glassy InGaZnO4, O atom (bonded to 2 In and 1 Ga; 3.13 Å from the defect) at an O vacancy holding two H (charge 0; as two H on metals; the missing O was bonded to 1 In, 1 Ga and 1 Zn; nearest metals Ga at 1.8 Å, Zn at 2.2 Å, In at 2.3 Å, Zn at 2.8 Å and Ga at 3.6 Å) by HSE06 on r2SCAN geometries (remark: such values missed their lab check; a learned potential made the glass; includes a lasting rearrangement of the glass) → ¹⁷O quadrupolar coupling constant C_Q 6.86 MHz